DFT results

## rhombohedral TeSe2O6 (space group R3)
DFT (r2SCAN) results
NLO coefficient d_powder: 3.67 pm/V
max. d_SHG (all polarizations parallel): 5.15 pm/V
Miller's delta: 0.061 pm/V

## tetragonal GaInMgSe4 (space group I-4)
DFT (r2SCAN) results
NLO coefficient d_powder: 24.5 pm/V
max. d_SHG (all polarizations parallel): 33.5 pm/V
Miller's delta: 0.188 pm/V